First-principles data

| formula | symmetry | theory | remark | result | measured |
|---|---|---|---|---|---|
| HoHSe | #187 | r2SCAN meta-GGA | signs depend on the cell's orientation | piezoelectric stress coefficient e22 0.32 C m⁻² | - |
| Mg2GaPN4 | #31 | r2SCAN meta-GGA | signs depend on the cell's orientation | piezoelectric stress coefficient e15 0.46 C m⁻²; piezoelectric stress coefficient e24 0.33 C m⁻²; piezoelectric stress coefficient e31 0.46 C m⁻²; piezoelectric stress coefficient e32 0.73 C m⁻²; piezoelectric stress coefficient e33 -1.23 C m⁻² | - |
| wurtzite ZnO | P63mc | r2SCAN meta-GGA | signs depend on the cell's orientation | piezoelectric stress coefficient e15 -0.50 C m⁻²; piezoelectric stress coefficient e31 -0.65 C m⁻²; piezoelectric stress coefficient e33 1.29 C m⁻² | piezoelectric coefficient e15 -0.48 C/m² (bulk), piezoelectric coefficient e31 -0.61 C/m² (hexagonal), piezoelectric coefficient e33 1.321 C/m² (bulk) |
| MgNiF4 | #109 | r2SCAN+U and HSE06 | signs depend on the cell's orientation | piezoelectric stress coefficient e15 0.01 C m⁻²; piezoelectric stress coefficient e31 -0.01 C m⁻²; piezoelectric stress coefficient e33 0.00 C m⁻² | - |
| Gd3Y5O12 | #1 | r2SCAN and HSE06 | signs depend on the cell's orientation | piezoelectric stress coefficient e11 0.02 C m⁻²; piezoelectric stress coefficient e12 0.02 C m⁻²; piezoelectric stress coefficient e13 0.01 C m⁻²; piezoelectric stress coefficient e14 0.00 C m⁻²; piezoelectric stress coefficient e15 0.00 C m⁻²; piezoelectric stress coefficient e16 0.00 C m⁻² | - |
| MnGa2TeS3 | P1 | r2SCAN and HSE06 | signs depend on the cell's orientation | piezoelectric stress coefficient e11 -0.07 C m⁻²; piezoelectric stress coefficient e12 -0.01 C m⁻²; piezoelectric stress coefficient e13 -0.04 C m⁻²; piezoelectric stress coefficient e14 0.05 C m⁻²; piezoelectric stress coefficient e15 0.02 C m⁻²; piezoelectric stress coefficient e16 -0.01 C m⁻² | - |
| Cd3BeTe4 | #121 | r2SCAN+rVV10 and r2SCAN | signs depend on the cell's orientation | piezoelectric stress coefficient e14 -0.09 C m⁻²; piezoelectric stress coefficient e36 -0.04 C m⁻² | - |
| CdBeSe2 | #8 | r2SCAN meta-GGA | signs depend on the cell's orientation | piezoelectric stress coefficient e11 0.16 C m⁻²; piezoelectric stress coefficient e12 0.02 C m⁻²; piezoelectric stress coefficient e13 -0.05 C m⁻²; piezoelectric stress coefficient e15 0.04 C m⁻²; piezoelectric stress coefficient e24 -0.03 C m⁻²; piezoelectric stress coefficient e26 0.02 C m⁻² | - |
| Cu2WS4 | P-42m | r2SCAN+rVV10 and r2SCAN | signs depend on the cell's orientation | piezoelectric stress coefficient e14 0.03 C m⁻²; piezoelectric stress coefficient e36 0.08 C m⁻² | - |
| Li3TaO4 | #31 | r2SCAN meta-GGA | signs depend on the cell's orientation | piezoelectric stress coefficient e15 -0.15 C m⁻²; piezoelectric stress coefficient e24 -0.16 C m⁻²; piezoelectric stress coefficient e31 -0.30 C m⁻²; piezoelectric stress coefficient e32 -0.25 C m⁻²; piezoelectric stress coefficient e33 1.28 C m⁻² | - |
| Cu3TaSe3S | #160 | r2SCAN meta-GGA | signs depend on the cell's orientation | piezoelectric stress coefficient e15 0.06 C m⁻²; piezoelectric stress coefficient e22 0.08 C m⁻²; piezoelectric stress coefficient e31 0.06 C m⁻²; piezoelectric stress coefficient e33 -0.16 C m⁻² | - |
| Fe2Se3S | Pm | r2SCAN meta-GGA | signs depend on the cell's orientation | piezoelectric stress coefficient e11 0.03 C m⁻²; piezoelectric stress coefficient e12 0.18 C m⁻²; piezoelectric stress coefficient e13 0.06 C m⁻²; piezoelectric stress coefficient e15 0.05 C m⁻²; piezoelectric stress coefficient e24 0.04 C m⁻²; piezoelectric stress coefficient e26 0.03 C m⁻² | - |
| MgTiSiO5 | #9 | r2SCAN meta-GGA | signs depend on the cell's orientation | piezoelectric stress coefficient e31 -1.24 C m⁻²; piezoelectric stress coefficient e32 -1.02 C m⁻²; piezoelectric stress coefficient e33 -7.54 C m⁻²; piezoelectric stress coefficient e35 2.63 C m⁻² | - |
| CaFeTeO6 | #149 | r2SCAN+U and PBEsol+U | signs depend on the cell's orientation | piezoelectric stress coefficient e14 0.00 C m⁻²; piezoelectric stress coefficient e22 -0.50 C m⁻² | - |
| ordered Zr0.5Ti0.5O2 | #1 | r2SCAN meta-GGA | signs depend on the cell's orientation | piezoelectric stress coefficient e21 -0.54 C m⁻²; piezoelectric stress coefficient e22 -0.46 C m⁻²; piezoelectric stress coefficient e23 -0.13 C m⁻²; piezoelectric stress coefficient e24 -0.23 C m⁻²; piezoelectric stress coefficient e25 -0.07 C m⁻²; piezoelectric stress coefficient e26 -0.04 C m⁻² | - |
| Cs4Au6S5 | #157 | r2SCAN+rVV10 and r2SCAN | signs depend on the cell's orientation | piezoelectric stress coefficient e11 -0.05 C m⁻²; piezoelectric stress coefficient e15 -0.02 C m⁻²; piezoelectric stress coefficient e31 -0.08 C m⁻²; piezoelectric stress coefficient e33 -0.07 C m⁻² | - |